First-principles data

compound, symmetry, system, theory, remark, result
ordered Zr0.25Ti0.75Si, No. 25, -, r²SCAN, -, density of states within about 0.2 eV of the Fermi energy 0.420 states/eV per atom
Pd2Ni2SiGe3, No. 6, -1.5% axial strain in the [100] direction, r²SCAN, -, density of states within about 0.2 eV of the Fermi energy 0.351 states/eV per atom; elastic strain energy 1.846 meV/atom; axial stress under uniaxial loading (tensile positive) -2.519 GPa
TaNbTe5, No. 6, -, r²SCAN, -, density of states within about 0.2 eV of the Fermi energy 0.685 states/eV per atom
cubic antiperovskite Cu3PdN, -, "(110) in-plane biaxial strain of +3%, no out-of-plane cell relaxation", PBEsol, -, density of states within about 0.2 eV of the Fermi energy 0.129 states/eV per atom; elastic strain energy 24.19 meV/atom; mean biaxial stress (tension positive) 10.82 GPa
Cd3STe2, No. 164, -, WC, -, density of states within about 0.2 eV of the Fermi energy 0.288 states/eV per atom
Zr6TiTe2, No. 189, -, PBEsol, -, density of states within about 0.2 eV of the Fermi energy 0.808 states/eV per atom
AuCu3-type ScIn3, -, -3.6% axial strain in the [111] direction, PBEsol, -, density of states within about 0.2 eV of the Fermi energy 0.485 states/eV per atom; axial stress under uniaxial loading (tensile positive) -3.217 GPa
Nb3V3Fe2, No. 160, -, r²SCAN+rVV10, -, density of states within about 0.2 eV of the Fermi energy 0.794 states/eV per atom
MnFe2Pt, P3m1, on the lattice of MnFe2Co, PBEsol, doubtful, density of states within about 0.2 eV of the Fermi energy 0.983 states/eV per atom; mean magnitude of the group velocity on the Fermi surface 3.519 10⁵ m/s
Ta2GeTe, No. 44, (010)-plane biaxial strain: -3%, TPSS, -, density of states within about 0.2 eV of the Fermi energy 0.238 states/eV per atom; mean magnitude of the group velocity on the Fermi surface 3.495 10⁵ m/s
NiAs-type niobium monosulfide, -, -, GFN1-xTB (tight binding), doubtful: it relaxed to a cell whose proportions differ from the given one's by over 8%, density of states within about 0.2 eV of the Fermi energy 2.241 states/eV per atom; mean magnitude of the group velocity on the Fermi surface 1.697 10⁵ m/s
Hf2Nb, No. 164, 4 GPa, r²SCAN, -, density of states within about 0.2 eV of the Fermi energy 0.839 states/eV per atom
Fe3Co4Pt, Cmmm, -, AM05, -, density of states within about 0.2 eV of the Fermi energy 0.683 states/eV per atom; spin polarization near the Fermi level -49.60 %; maximum local spin moment 2.738 μB
TiBiMn2O6, No. 146, -, PBEsol, -, density of states within about 0.2 eV of the Fermi energy 0.416 states/eV per atom; spin polarization near the Fermi level -99.99 %; maximum local spin moment 4.182 μB
AgCuIn2, No. 25, 8 GPa, LAK, -, density of states within about 0.2 eV of the Fermi energy 0.235 states/eV per atom; mean magnitude of the group velocity on the Fermi surface 9.981 10⁵ m/s
ordered Sn0.3Si0.7, No. 119, -, SCAN, -, density of states within about 0.2 eV of the Fermi energy 0.118 states/eV per atom
ZrN, P63/mmc, -3% uniaxial strain along [1-100], PBEsol, -, density of states within about 0.2 eV of the Fermi energy 0.284 states/eV per atom
HfTa, Cmmm, +4.5% shear strain between [001] and [010], PBEsol, -, density of states within about 0.2 eV of the Fermi energy 1.700 states/eV per atom; mean magnitude of the group velocity on the Fermi surface 4.007 10⁵ m/s
La2Ir2Ga3Sb3, No. 8, "(001) in-plane biaxial strain of +2%, no out-of-plane cell relaxation", rSCAN, -, density of states within about 0.2 eV of the Fermi energy 0.325 states/eV per atom
NbTaSi2, Immm, -, PBE, -, density of states within about 0.2 eV of the Fermi energy 0.468 states/eV per atom; mean magnitude of the group velocity on the Fermi surface 7.530 10⁵ m/s
copper peroxide, No. 63, 10 GPa, PBE+D3(BJ), -, density of states within about 0.2 eV of the Fermi energy 0.869 states/eV per atom
Pb3Ge2Si, No. 156, 0.5 GPa, WC, -, density of states within about 0.2 eV of the Fermi energy 0.156 states/eV per atom
cesium monoantimonide, No. 194, -, revTPSS, -, density of states within about 0.2 eV of the Fermi energy 4.567 states/eV per atom; mean magnitude of the group velocity on the Fermi surface 0.869 10⁵ m/s
SrIn4, No. 139, -, PBE+D3(BJ), doubtful, density of states within about 0.2 eV of the Fermi energy 0.268 states/eV per atom